First-principles data

| compound | symmetry | case | functional | result |
|---|---|---|---|---|
| C2H12Ga2N2 | P21/c, monoclinic | +0.75% shear strain between [001] and [010] | DD-r2SCANH | calculated minimum direct energy gap 7.866 eV |
| ScGa2Al4P7 | Imm2, orthorhombic | - | PET-OMAD-S (machine-learned potential) | formation energy -0.55 eV atom⁻¹ |
| C2HCl5 | Pnma, orthorhombic | at 1.5 GPa | r2SCAN+rVV10+SOC | harmonic mean of the directional hole effective masses 2.618 m₀ |
| CuZn2AlTe4 | Fmm2, orthorhombic | - | DFT-HSE06 | calculated bandgap energy 2.12 eV |